PET-OMat-S (machine-learned potential) predicts that substitutional Co on the Ni site (Co<sub>Ni</sub>) in Ru<sub>2</sub>NiCuAl<sub>4</sub> in Cm (1/4 substitution) has a substitutional energy of 0.2 eV.
LDA predicts that substitutional Pb on the In site (Pb<sub>In</sub>) (site 1 of 3) in In<sub>3</sub>Ga<sub>3</sub>As<sub>2</sub>Sb<sub>4</sub> in P3m1 (1/9 substitution) (remark: doubtful: it includes the strain energy of another functional's geometry) has a substitutional energy of 0.9 eV.
LDA gives substitutional Ti on the Ag site (Ti<sub>Ag</sub>) in chalcopyrite silver gallium telluride (1/8 substitution) (remark: doubtful: it includes the strain energy of another functional's geometry) a substitutional energy of 0.8 eV.
HSE06 predicts that substitutional Si on the P site (Si<sub>P</sub>) (site 1 of 3) in In<sub>7</sub>N<sub>3</sub>P<sub>3</sub>As in Cm (1/6 substitution) (remark: doubtful: it includes the strain energy of another functional's geometry) has a substitutional energy of 1.9 eV.
PBEsol predicts that substitutional Zn on the Ga site (Zn<sub>Ga</sub>) (site 2 of 8) in Ga<sub>8</sub>PAs<sub>7</sub> in Cm (1/16 substitution) has a substitutional energy of 0.7 eV.
PET-OMat-S (machine-learned potential) predicts that substitutional Te on the Cl site (Te<sub>Cl</sub>) in a sheet of CaZnAsCl (1/8 substitution) has a substitutional energy of 2.8 eV.
r²SCAN+rVV10 predicts that substitutional Si on the Rh site (Si<sub>Rh</sub>) in WRh<sub>3</sub> in P6<sub>3</sub>/mmc (1/18 substitution) (remark: doubtful: it includes the strain energy of another functional's geometry) has a substitutional energy of 0.0 eV.
SevenNet-0 (machine-learned potential) predicts that Pd substituting for Zn in zinc-blende ZnS in F-43m (1 in 16) has a substitutional energy of 1.5 eV.